Calculated properties

* MoTe2, sheet: MGGAC electron affinity (EA) 4.24 eV